Calculated properties

Al₂LaO₆Y in P3̄m1, trigonal was studied in DFT-PBE, where its V/N equals 12.9 Å³ per atom.
Ni₂Pd in P3̄m1, trigonal was studied in DFT-r2SCAN, where its V/N equals 12.3 Å³ per atom.
AgAu₂CuSn₂ in Immm, orthorhombic (uniaxially strained by -0.75% along [001]) was studied in PET-OMat-S (machine-learned potential), where its V/N equals 19.8 Å³ per atom.
Within EAM (force field), Al₂Ni in P3̄m1, trigonal is found to have a V/N of 13.4 Å³ per atom.